DFT results

Q: What does r2SCAN give for AuGd₁₅Ca₈O₃₂ (space group C2/m) (remark: the magnetic order is undecided)?
A: The largest atomic moment is 6.85 μB, the magnetisation is 0.09 T and the lead of parallel spins over the best other order is -4 meV per magnetic atom.

Task: estimate the r²SCAN+rVV10 result for YSb3Se6 (space group P21/m).
Answer: calculated band gap 0.68 eV